First-principles data

copper (111) (clean starting surface, added chlorine coverage 4.6 nm⁻²), recoil ejection of CuCl from the surface, kick along the outward normal to the group CuCl as a whole with ligands that it shared with its neighbours, which has 9 Cu-Cu and 2 Cl-Cu bonds to the surface and whose Cu lies 1.82 Å below the highest atom, 0.66 nm² cell at 0 K | r²SCAN (remark: this method missed its lab check on differences between elements' cohesive energies) | ΔE for removal of neutral CuCl to infinity (all atoms frozen): 4.84 eV
β-Si3N4(0001) with 6.0 OH and 6.0 NH per nm², recoil ejection of OH from the surface, kick along the outward normal to the group OH as a whole, which has 1 O-Si bond to the surface and whose O is outermost, 1.50 nm² cell at 0 K | RPBE on r2SCAN geometries (remark: not checked against measurements) | ΔE for removal of neutral OH to infinity (all atoms frozen): 5.45 eV
bare (100)-oriented NiO surface, recoil ejection of O from the surface, kick along the outward normal to the O atom, which has 5 O-Ni bonds to the surface and is outermost, 1.38 nm² cell at 0 K | r²SCAN (remark: not checked against measurements) | rigid dissociation energy for loss of neutral O (no atoms relaxed): 6.92 eV
amorphous SiO2 with 4.1 Si-CH3 per nm², recoil ejection of O from the surface, kick along the outward normal to the O atom, which has 2 O-Si bonds to the surface and lies 1.86 Å below the highest atom, 1.45 nm² cell at 0 K | r²SCAN (remark: not checked against measurements; a learned potential made the glass) | rigid dissociation energy for loss of neutral O (no atoms relaxed): 9.09 eV
tungsten (110) (clean starting surface, added chlorine coverage 1.2 nm⁻²), recoil ejection of Cl from the surface, kick along the outward normal to the Cl atom, which has 3 Cl-W bonds to the surface and is outermost, 0.85 nm² cell at 0 K | r²SCAN (remark: this method missed its lab check on differences between elements' cohesive energies) | rigid dissociation energy for loss of neutral Cl (no atoms relaxed): 4.26 eV
Si0.5Ge0.5(100)-(2×1), with one Cl on each dimer atom, recoil ejection of Cl from the surface, kick 50° from the outward normal at a random open azimuth to the Cl atom, which has 1 Cl-Ge bond to the surface and is outermost, 1.22 nm² cell at 0 K | r²SCAN (remark: not checked against measurements) | rigid dissociation energy for loss of neutral Cl (no atoms relaxed): 3.55 eV
Si(111) with an on-top H monolayer (one per top Si) in which Cl replaces H at an areal density of 7.8 nm⁻², recoil ejection of Cl from the surface, kick along the outward normal to the Cl atom, which has 1 Cl-Si bond to the surface and is outermost, 1.15 nm² cell at 0 K | HSE06 on r2SCAN geometries (remark: the same calculation in r2SCAN missed its lab check on differences between elements' cohesive energies) | rigid dissociation energy for loss of neutral Cl (no atoms relaxed): 3.99 eV
monolayer of MoS2, then modified (added O: 5.7 per nm²), recoil ejection of MoO6S from the surface, kick along the outward normal to the group MoO6S as a whole, which has 1 Mo-O bond to the surface and whose Mo lies 2.66 Å below the highest atom, 1.40 nm² cell at 0 K | RPBE on r2SCAN geometries (remark: not checked against measurements) | ΔE for removal of neutral MoO6S to infinity (all atoms frozen): 1.72 eV
bare Al(100), recoil ejection of Al from the surface, kick 50° from the outward normal at a random open azimuth to the Al atom, which has 8 Al-Al bonds to the surface and is outermost, 1.27 nm² cell at 0 K | PBEsol on r2SCAN geometries (remark: the same calculation in r2SCAN missed its lab check on differences between elements' cohesive energies) | rigid dissociation energy for loss of neutral Al (no atoms relaxed): 4.42 eV
bare (100)-oriented TiN surface, recoil ejection of Ti from the surface, kick along the outward normal to the Ti atom, which has 5 Ti-N bonds to the surface and lies 0.16 Å below the highest atom, 0.71 nm² cell at 0 K | PBEsol on r2SCAN geometries (remark: not checked against measurements; the free atom's calculated spin isn't the real one's) | rigid dissociation energy for loss of neutral Ti (no atoms relaxed): 10.83 eV
initially bare monoclinic HfO2(-111), then modified (added HCl: 3.1 per nm²), recoil ejection of Cl from the surface, kick along the outward normal to the Cl atom, which has 1 Cl-Hf bond to the surface and is outermost, 1.31 nm² cell at 0 K | RPBE on r2SCAN geometries (remark: not checked against measurements) | rigid dissociation energy for loss of neutral Cl (no atoms relaxed): 5.20 eV
bare α-Al2O3(0001), recoil ejection of Al from the surface, kick along the outward normal to the Al atom, which has 6 Al-O bonds to the surface and lies 1.01 Å below the highest atom, 1.37 nm² cell at 0 K | PBEsol on r2SCAN geometries (remark: not checked against measurements) | rigid dissociation energy for loss of neutral Al (no atoms relaxed): 16.45 eV
bare AlN(10-10), recoil ejection of N from the surface, kick along the outward normal to the N atom, which has 3 N-Al bonds to the surface and is outermost, 0.93 nm² cell at 0 K | HSE06 on r2SCAN geometries (remark: not checked against measurements) | rigid dissociation energy for loss of neutral N (no atoms relaxed): 8.84 eV
initially bare Ru(0001), then modified (added O: 4.0 per nm²), recoil ejection of O from the surface, kick along the outward normal to the O atom, which has 3 O-Ru bonds to the surface and is outermost, 0.76 nm² cell at 0 K | r2SCAN+rVV10 on r2SCAN geometries (remark: the same calculation in r2SCAN missed its lab check on differences between elements' cohesive energies) | rigid dissociation energy for loss of neutral O (no atoms relaxed): 6.25 eV
monolayer of WS2, recoil ejection of S from the surface, kick along the outward normal to the S atom, which has 3 S-W bonds to the surface and is outermost, 1.39 nm² cell at 0 K | r2SCAN+rVV10 on r2SCAN geometries (remark: not checked against measurements) | rigid dissociation energy for loss of neutral S (no atoms relaxed): 6.49 eV